When interstitial Si in TiC [Fm-3m] is calculated with RPBE on r2SCAN geometries (remark: not checked against measurements), the solution energy (against bulk Si) is 5.02 eV.
We ran ωB97M-V//ωB97X-D3(BJ) on the reactant complex of the gas-phase ligand exchange MoI4 + Al(CH3)3 → Mo(CH3)I3 + Al(CH3)2I (triplet) (remark: not checked against measurements) and found that its enthalpy at 298 K relative to the separated reactants is -22.0 kJ/mol.
When a free pair of neutral helium and rhodium atoms (lowest-energy state found, zero impact parameter, as a function of c.m. collision energy) is calculated with scalar-relativistic CCSD(T) (remark: not checked against measurements), the distance of closest approach (at 1 eV) is 1.488 Å, the distance of closest approach (at 10 eV) is 1.069 Å, the distance of closest approach (at 30 eV) is 0.854 Å, the distance of closest approach (at 100 eV) is 0.622 Å, the distance of closest approach (at 300 eV) is 0.4404 Å and the distance of closest approach (at 1000 eV) is 0.2701 Å.
When Sc on Zr's site in ZrO2 [Pca21] is calculated with HSE06 (remark: not checked against measurements), the highest stable charge is 1 e and the lowest stable charge is -1 e.
We ran RPBE//PBE0-D3(BJ) on the gas-phase reaction Mo((CH3)3CN)2(N(CH3)2)2 → MoH((CH3)3CN)2(N(CH3)2) + CH3NCH2 (remark: the same calculation in ωB97M-V missed its lab check on main-group barriers) and found that its activation enthalpy at 298 K (one step) is 197.0 kJ/mol.
We ran r2SCAN-D4/SMD//B3LYP-D4 on Si–C scission (cluster: Si(CH<sub>3</sub>)<sub>2</sub>(OH)-CH<sub>3</sub>, model for: low-k SiCOH, etchant: aq. F⁻) (adduct-free direct pathway, 1 M etchant, 3 added explicit waters) (remark: this method missed its lab check) and found that its Gibbs energy barrier at 25 °C (largest rise from the reactants or any minimum reached first) is 162.7 kJ/mol and its log10 of the Eyring rate per bond in s⁻¹ (25 °C, 1 mol/L of etchant) is -15.7.
When the gas-phase electron-impact dissociative ionization RuF3Cl + e⁻ → Cl⁺ + RuF3 + 2e⁻ is calculated with ωB97M-V//ωB97X-D3(BJ) (remark: not checked against measurements; a ground state's spin is unsure), the thermochemical threshold energy at 0 K is 15.19 eV.
When the gas-phase reaction AlH2I → AlI + H2 is calculated with CCSD(T)//PBE0-D3(BJ) (remark: not checked against measurements), the reaction enthalpy at 298 K is 65.8 kJ/mol.
When an O atom (bonded to 3 In and 1 Ga; 3.30 Å from the defect) at an O vacancy (charge 0; the missing O was bonded to 2 Ga and 1 Zn; nearest metals Zn at 1.5 Å, Ga at 1.5 Å, Ga at 2.6 Å, In at 3.3 Å and In at 3.8 Å) in InGaZnO<sub>4</sub> in a low-density amorphous state at 5.24 g/cm³ is calculated with HSE06 on r2SCAN geometries (remark: such values missed their lab check; a learned potential made the glass; includes a lasting rearrangement of the glass), the quadrupole coupling C_Q of ¹⁷O is 1.37 MHz.
When an O atom (neighbours Ga at 1.85 Å (which has 4 O), Ga at 1.89 Å (4 O), Ga at 1.96 Å (5 O)) in amorphous In-Ga-Zn-O (In:Ga:Zn = 1:3:2) (pristine structure from quench run 4, 1 eV line broadening, absolute energy scale set by the measured peak of ZnO) is calculated with r2SCAN with a full core hole (remark: not checked against measurements; a learned potential made the glass), the peak cross-section of the O K-edge absorption (1st of 2 peaks) is 1.16 Mb and the peak cross-section of the O K-edge absorption (2nd of 2 peaks) is 1.20 Mb.
When anatase TiO<sub>2</sub> co-doped with 1 Al substituting for Ti and 1 interstitial H per 16 formula units (most favorable arrangement found, P1 symmetry, no external stress, a ≤ b in the ideal anatase frame) is calculated with PBEsol (remark: not checked against measurements), the lattice constant a is 3.766 Å, the lattice constant b is 3.771 Å, the lattice constant c is 9.526 Å, the volume per formula unit is 33.82 Å³ and the largest deviation of a cell angle from 90° is 0.1 degrees.
When the exchange reaction AlH(CH<sub>3</sub>)<sub>2</sub>(g) + Al(C<sub>2</sub>H<sub>5</sub>)<sub>3</sub>(g) → Al(C<sub>2</sub>H<sub>5</sub>)(CH<sub>3</sub>)<sub>2</sub>(g) + AlH(C<sub>2</sub>H<sub>5</sub>)<sub>2</sub>(g) is calculated with ωB97X-D3(BJ), the Al-C distance (new bond in the first product) is 1.96 Å, the Al-C Mayer bond order (new bond in the first product) is 1.01, the Hirshfeld charge on the Al in the first product is 0.58 e, the Al-H distance (new bond in the second product) is 1.60 Å, the Al-H Mayer bond order (new bond in the second product) is 0.95 and the Hirshfeld charge on the Al in the second product is 0.54 e.
We ran PBEsol on rescaled r2SCAN geometries on an isolated [100] nanowire with a diameter of 0.61 nm, made of NiSi<sub>2</sub> [Fm-3m] (wire stoichiometry Ni<sub>4</sub>Si<sub>8</sub>, 12 atoms in the 1D unit cell) (remark: partly reconstructed from the ideal cut; run without spin, though it may be magnetic) and found that its density of states at the Fermi level is 0.616 states/(eV atom).
We ran transition-state theory on rev-vdW-DF2//r2SCAN+rVV10 on tetrakis(dimethylamido)hafnium adsorbed on bare W(110) slab (lateral cell area: 1.13 nm²) (remark: this method missed its lab check on desorption) and found that its Arrhenius activation energy of molecular desorption (250 °C) is 3.39 eV, its log10 of the rate constant of molecular desorption in s⁻¹ (150 °C) is -16.6, its log10 of the rate constant of molecular desorption in s⁻¹ (250 °C) is -8.8, its log10 of the rate constant of molecular desorption in s⁻¹ (350 °C) is -3.6 and its log10 of the rate constant of molecular desorption in s⁻¹ (450 °C) is 0.1.
We ran ωB97M-V//ωB97X-D3(BJ) on the gas-phase dissociation IrO2F⁻ → IrOF + O⁻ (remark: not checked against measurements) and found that its dissociation energy at 0 K is 5.35 eV.
We ran PBEsol on HSE06 geometries on P on Si's site next to a vacancy of C in 4H-SiC [P63mc] (4H polytype, charge +2, spin 1/2, on the quasi-cubic site of C and the quasi-cubic site of Si, about C3v symmetry, nucleus: Si with 4 C at 1.88 to 1.89 Å, 4.43 Å from the atom with the most spin, mean of 3 alike) and found that its net spin on the atom (in its Voronoi cell) is 0.002 electrons.